First-principles data

formula; system; theory; remark; result
Al0.75Sc0.25N in the flat-layer P6_3/mmc-type hexagonal structure (planarity imposed), cation sites 6.25% occupied by Si and 2.08% vacant for charge neutrality; pinned to the wurtzite polymorph's (0001) surface mesh, biaxial in-plane strain of -1%, cation disorder from a single Al32Sc12Si3N48 SQS; r²SCAN; not checked against measurements; "lattice constant a 3.184 Å; lattice constant c 4.580 Å"
Zn0.67Mg0.33O in the flat-layer P6_3/mmc-type hexagonal structure (planarity imposed), cation sites 4.17% occupied by In and 2.08% vacant for charge neutrality; zero pressure, one Zn29Mg16In2O48 SQS; r2SCAN+rVV10; not checked against measurements; "lattice constant a 3.457 Å; lattice constant c 4.339 Å"
rock salt AlN with Mg on 25% of the cation sites and Sn on 25% of the cation sites; stress-free, one quasi-random Al24Mg12Sn12N48 cell; r²SCAN; not checked against measurements; lattice constant a 4.271 Å
Zn0.67Mg0.33O in the flat-layer P6_3/mmc-type hexagonal structure (planarity imposed), cation sites 4.17% occupied by Al and 2.08% vacant for charge neutrality; zero pressure, one Zn29Mg16Al2O48 SQS; r²SCAN; not checked against measurements; "lattice constant a 3.438 Å; lattice constant c 4.326 Å"
Al0.67Sc0.33N:Ca,Ti (8.33 and 8.33 cat%, respectively), layered hexagonal structure with the layers fixed flat; zero pressure, one Al24Sc16Ti4Ca4N48 SQS; DFT-LDA; not checked against measurements; "lattice constant a 3.475 Å; lattice constant c 4.300 Å"
wurtzite GaN co-doped with Sr (8.33% of cation sites) and Sn (8.33% of cation sites); zero pressure, one Ga40Sr4Sn4N48 SQS; HSE; not checked against measurements; "lattice constant a 3.275 Å; lattice constant c 5.293 Å"
polar orthorhombic (Pca21) Hf0.5Zr0.5O2 with Ga on 3.12% of the cation sites and P on 3.12% of the cation sites; stress-free, one quasi-random Hf15Zr15GaPO64 cell; DFT-LDA; not checked against measurements; "lattice constant a 5.207 Å; b lattice parameter 4.991 Å; lattice constant c 5.015 Å"
superlattice of alternating (100) layers of anatase TiO2 and HfO2; (2,2) stacking, relaxed at σ = 0, space group P2/c, referred to ideal anatase axes; GGA-PBEsol; "not checked against measurements; functionals give different space groups"; "a 3.847 Å; b-axis lattice constant 3.924 Å; lattice parameter c 10.111 Å; unit-cell volume per formula unit (V/Z) 38.16 Å³; maximum absolute deviation of the lattice angles α, β, γ from 90° 0.5 deg"
ZnO:Li,B (8.33 and 8.33 cat%, respectively), layered hexagonal structure with the layers fixed flat; zero pressure, one Zn40Li4B4O48 SQS; r2SCAN+rVV10; not checked against measurements; "lattice constant a 3.345 Å; lattice constant c 4.496 Å"
rutile TiO2 with 2 Ti replaced by W, plus 1 Ti vacancy, per 16 formula units; lowest-energy configuration found, zero stress, Fmm2, ideal rutile axes a ≤ b; GGA-PBEsol; not checked against measurements; "a 4.618 Å; b-axis lattice constant 4.618 Å; lattice parameter c 2.937 Å; unit-cell volume per formula unit (V/Z) 31.31 Å³; maximum absolute deviation of the lattice angles α, β, γ from 90° 0.4 deg"
wurtzite GaN with Be on 4.17% of the cation sites and Ge on 4.17% of the cation sites; stress-free, one quasi-random Ga44Be2Ge2N48 cell; HSE; not checked against measurements; "lattice constant a 3.168 Å; lattice constant c 5.151 Å"
Be/Hf co-doped rocksalt GaN with 25% Be and 25% Hf on the cation sites; zero pressure, one Ga24Be12Hf12N48 SQS; GGA-PBEsol; not checked against measurements; lattice constant a 4.329 Å
superlattice of alternating (001) layers of anatase TiO2 and GeO2; cation planes per layer: 2 and 1 alternating, stress: 0, space group: C2/c, axes: ideal anatase cell, a ≤ b; GGA-PBEsol; not checked against measurements; "a 3.712 Å; b-axis lattice constant 3.712 Å; lattice parameter c 9.688 Å; unit-cell volume per formula unit (V/Z) 33.37 Å³; maximum absolute deviation of the lattice angles α, β, γ from 90° 0.8 deg"
wurtzite GaN co-doped with Be (4.17% of cation sites) and Hf (4.17% of cation sites); zero pressure, one Ga44Be2Hf2N48 SQS; r²SCAN; not checked against measurements; "lattice constant a 3.187 Å; lattice constant c 5.174 Å"
8-formula-unit SrHfO3 perovskite supercell with 4 Sn substituted for Hf; one stress-free SQS supercell, P-1 symmetry, a_pc ≤ b_pc ≤ c_pc; DFT-LDA; not checked against measurements; "a 4.016 Å; b-axis lattice constant 4.023 Å; lattice parameter c 4.025 Å; unit-cell volume per formula unit (V/Z) 65.03 Å³; mean bridging-anion bond angle between neighbouring octahedra 156.2 deg; maximum absolute deviation of the lattice angles α, β, γ from 90° 0.4 deg"
(010) 180° DW in polar Pca21-phase Zr0.875Ce0.125O2; wall without reversal of the tetragonal pattern, polar layer facing polar layer, one random supercell of 216 sites; r2SCAN+rVV10; -; "unit-cell parameter a in the single-domain state 5.305 Å; lattice constant b (of a single domain) 5.115 Å; single-domain lattice parameter c 5.139 Å"